Calculated properties

fluorinated ($\bar{1}$11) facet of m-ZrO$_2$ carrying 18.0 F per square nanometre, ligand transfer F* + SiCl4 → Cl* + SiFCl3, which hands Cl to a top Zr atom (originally bonded to 5 F and 3 O; already with 1 Cl in place of as many F), A = 1.33 nm² per surface cell; HSE06-D3(BJ)//r2SCAN+rVV10 (remark: r2SCAN+rVV10 missed its lab check on barriers; a higher saddle may lie on the way; the product has a lower form; the starting surface has a lower form; the surface is metastable, as it has a lower form); maximum energy climb along the path through desorption, from any state to a later one 1.60 eV
Au(111) bearing 0.9 terrace F per nm², etch step *AuF + *F → AuF2(g) (the Au is an adatom, and takes F from the terrace), A = 1.16 nm² per surface cell; rev-vdW-DF2//r2SCAN+rVV10 (remark: not checked against measurements; its electronic state is in doubt; the open-shell product is less sure); maximum energy climb along the path through desorption, from any state to a later one 2.44 eV